PBE0-D3(BJ) run on gas-phase reaction AlCp → Al + Cp (remark: not checked against measurements) finished: ΔH_298K of reaction = 391.4 kJ mol⁻¹, ΔrS at 298 K, 1 bar = 160 J/(mol K)
PBEsol ΔSCF on HSE06 geometries run on Si4O5N2 on Si(001), mean line of the regular Si atoms inside the Si in a stack (remark: one small model of the interface) finished: E_B(Si 2p) relative to E_VBM(Si), calibrated to one measured peak = 99.62 eV
PBEsol run on S at the Σ11 (113)[1-10] symmetric tilt grain boundary of fcc Ir, solute coverage of one atom per 0.86 nm² (remark: the same calculation in r2SCAN missed its lab check) finished: E_seg at the most favorable segregation site, relative to a substitutional site in bulk Ir (negative if bound) = -0.88 eV
HSE06 run on free-standing 2H-WS2 monolayer with Sb at the W site (remark: a lower bound, as the guest's own compounds aren't counted; not checked against measurements) finished: E_f(q = 0), W-rich, μ_Sb = μ(solid Sb) = 6.28 eV, E_f(q = 0), S-rich, μ_Sb = μ(solid Sb) = 3.54 eV
HSE06 on r2SCAN geometries run on amorphous InGaZnO_x (In/Ga/Zn molar ratio 3/2/1), O atom (bonded to 2 In and 1 Ga; 2.98 Å from the defect) at interstitial H (charge -1; as a hydroxyl; nearest metals Ga at 2.4 Å, In at 2.8 Å, In at 2.9 Å, In at 3.1 Å and Ga at 3.1 Å) (remark: such values missed their lab check; a learned potential made the glass; metals trap two of the electrons, and in HSE06 such forms are almost never as stable as charge +1; includes a lasting rearrangement of the glass) finished: ¹⁷O QCC (C_Q) = 6.19 MHz
transition-state theory on rev-vdW-DF2//r2SCAN+rVV10 run on model native oxide of W: a-WO3, 4.1 OH nm⁻², bis(acetylacetonato)dicarbonylruthenium adsorbed, 1.46 nm² surface unit cell, gas-phase pressure of 10 Pa (remark: not checked against measurements; one patch of a glass that a learned potential made) finished: log10(θ) at adsorption-desorption equilibrium for the intact molecule, 250 °C, reactions ignored = -7.0
HSE06+D3(BJ)//r2SCAN+rVV10 run on a 4-atom Mo cluster on monolayer h-BN, lowest form found, unreacted with the surface (remark: the same calculation in r2SCAN+rVV10 missed its lab check) finished: cluster binding energy per atom vs. separated adatoms on the surface (positive = bound) = 1.82 eV, binding energy per atom relative to free atoms (positive = bound) = 2.20 eV, energy required to break up into separate 2- and 2-atom clusters on the surface = 2.67 eV
PBE0-D3(BJ) run on gaseous TiF4(C2H4) finished: d_min(Ti-F), central atom to ligand = 1.740 Å, upper end of the range of central Ti to ligand F distances = 1.750 Å, Ti-C internuclear separation (center-ligand) = 3.162 Å, IAO net atomic charge on the central titanium atom = 1.78 e, q_Bader(Ti), central atom = 2.48 e
scalar-relativistic PBE0 run on single gas-phase pair of neutral Pd and Pt atoms, spin treatment: unrestricted, state: lowest found (remark: unlike r2SCAN's) finished: number of spin-up minus spin-down electrons with the atoms 0.45 Å apart = 2
PBE0-D3(BJ)//ωB97X-D3(BJ) run on the gas-phase dissociation In(PH3) → In + PH3 (remark: not checked against measurements) finished: bond strength (BDE, 0 K) = 0.17 eV
r2SCAN ΔSCF on r2SCAN+rVV10 geometries run on clean TiN(100) surface, surface Ti atom (bonded to 5 N, and to Si of the adsorbate; level with the adsorbate-free surface's top heavy atom) beside intact adsorbed SiH2I2, adsorbed at an areal density of 0.86/nm² (remark: its lab check passed, but had no case like this; partly dissociated, with a bond stretched by over 18%; its calibration, in a metal, may not carry over) finished: Ti 2p3/2 binding energy (referenced to the Fermi level, calibrated to one measured line) = 454.87 eV
ωB97M-V/C-PCM//B3LYP-D4 run on Si–N scission of a water-solvated silicon nitride cluster (SiF3-NHSiH3) by HF in combination with the H3O⁺ cation, 3 additional explicit water molecules, 1 M preassociated etchant, associative pathway (remark: this method missed its lab check) finished: Gibbs free energy of association of the separated reactants into the reactant complex at 25 °C = 39.1 kJ mol⁻¹, ΔG(INT1, adduct) at 25 °C relative to separated reactants = 51.9 kJ mol⁻¹, Gibbs free energy of the second intermediate (adduct) relative to the separated reactants at 25 °C = -24.2 kJ mol⁻¹